compound & symmetry & case & functional & result \\
\hline
Co3Si & P63/mmc & (10-10) surface, sites: 1 & RPA, on RPBE's structures & N adsorption energy (RPA) 0.60 eV; O adsorption energy (RPA) -0.07 eV; RPA adsorption energy of N relative to that of O 0.67 eV \\
GaMgLa & P$\bar{6}$2m & (0001) surface, sites: 1 & RPA, on RPBE's structures & N adsorption energy (RPA) -1.73 eV \\
GaSr$_3$O & Pm$\bar{3}$m & (1 0 0) surface, sites: 1 & RPA, on RPBE's structures & N adsorption energy (RPA) -1.13 eV \\
CoMoTi$_4$ & Cmmm & (1 3 1) surface, sites: 1 & RPA, on RPBE's structures & N adsorption energy (RPA) -2.58 eV \\
Zn$_{11}$Hf$_3$ & Cmmm & (0 1 0) surface, sites: 1 & RPA, on RPBE's structures & N adsorption energy (RPA) -0.74 eV \\